Simulation summary

compound & space group & system & method & remark & CBM depth below vacuum [eV] & measured \\
\hline
MgCdTe2 & P3m1 & (11-20) surface, 4.6 Å film & LDA & - & 3.30 & - \\
diamond cubic Si & Fd-3m & (111) surface, 9.4 Å film, hydrogen-capped & SCAN & - & 3.64 & - \\
gamma-CuBr & F-43m & (110) surface, 8.1 Å film & LDA & doubtful: this method may have relaxed the cell to another structure than the given one & 4.12 & - \\
gamma-NOTa (001) & - & 6.4-Å-thick slab & PBE & - & 4.09 & - \\
HfPtS$_4$ & C2/m & free-standing 2D crystal, layer count 2 & rev-vdW-DF2 & - & 5.42 & - \\
As$_2$Ga$_4$InP$_3$ (010) & Cm & 5.9-Å-thick slab & HSE06@PBE & - & 4.61 & - \\
Cd$_2$MgTe$_3$ (11$\bar{2}$0) & P3m1 & 4.7-Å-thick slab & HSE06@PBE & - & 3.15 & - \\
orthorhombic-II O$_2$Zr (001) & - & 12.9-Å-thick slab & PBE0@PBE & - & 3.23 & O2Zr (phase not stated): electron affinity = 2.5 eV \\
HK (001) & Fm$\bar{3}$m & 22.4-Å-thick slab & PBEsol & doubtful: the cell, or its vacuum, may be too small for this result & 0.71 & - \\
corundum-type In2O3 & R-3c & (0001) surface, 7.3 Å film & HSE06@PBE & - & 4.82 & In2O3 (Ia-3): electron affinity = 4.5 eV \\
2H-S$_2$Sn & - & free-standing 2D crystal, layer count 2 & PBE0@PBE & - & 4.65 & S2Sn (P-3m1): electron affinity = 4.16 eV (single crystal, 300 K, slight surface contamination, possible band bending, XPS and IPES) \\
O$_3$TlV (010) & Pbcm & 21.9-Å-thick slab & r²SCAN & - & 4.20 & - \\
CsGaS2-mC16 & C2/c & (001) surface, 11.0 Å film & vdW-DF-cx & - & 2.72 & - \\
S$_4$SnZr & - & free-standing 2D crystal & HSE06 & - & 5.97 & - \\
Hg$_2$MgSTe$_2$ (100) & Imm2 & 8.9-Å-thick slab & PBEsol & - & 4.69 & - \\
GaSe & - & neutral Se vacancy in a sheet, 36-atom cell & r²SCAN & - & 4.58 & - \\
MgZn2Te3 & Imm2 & (100) surface, 6.5 Å film & LDA & - & 3.79 & - \\
GaInSeTe & Cm & free-standing 2D crystal, layer count 1 & PBE+D3(BJ) & - & 4.14 & - \\
LaYO3 & P3m1 & (11-20) surface, 5.7 Å film & PBE & - & 1.41 & - \\
CdCl$_2$ & R$\bar{3}$m & free-standing 2D crystal, layer count 4 & HSE06@PBE & - & 3.99 & - \\
ordered Sn$_{0.75}$Ge$_{0.25}$O & P2$_1$ & free-standing 2D crystal, layer count 1 & LDA & doubtful & 3.13 & - \\
Te$_5$Zr & - & free-standing 2D crystal & PBE & doubtful: the k-points may have missed a band edge, or a crossing of bands & 4.32 & - \\
AlCScTe (11$\bar{2}$0) & R3m & 15.2-Å-thick slab & HSE03 & - & 3.85 & - \\
ordered In$_{0.5}$Ga$_{0.5}$S & P6$_3$mc & free-standing 2D crystal, layer count 1 & HSE06@PBE & doubtful & 4.23 & - \\
B4 MgSe (10$\bar{1}$0) & - & 14.6-Å-thick slab & r2SCAN+D3(BJ) & - & 3.29 & - \\
PtSe$_8$Sn$_3$ & C2/m & free-standing 2D crystal, layer count 2 & LDA & - & 5.24 & - \\
Bi$_2$GeTe$_4$ & - & free-standing 2D crystal, biaxially strained in-plane by +1% & HSE06 & doubtful & 4.90 & - \\
chalcopyrite AlCuS$_2$ (110) & I$\bar{4}$2d & 5.7-Å-thick slab & r2SCAN+D3(BJ) & - & 4.55 & - \\
P$_2$Pd$_3$S$_8$ & P$\bar{3}$m1 & free-standing 2D crystal, layer count 3 & optB86b-vdW & - & 4.86 & - \\
Sn2Ge6S3Se5 & Pm & sheet, 1 layer & HSE06@PBE & - & 3.40 & - \\
GeSb$_2$SeTe$_3$ & R3m & free-standing 2D crystal, layer count 1 & rev-vdW-DF2 & doubtful & 5.11 & - \\
B$_2$NP (11$\bar{2}$0) & P3m1 & 7.2-Å-thick slab & PBE & - & 3.90 & - \\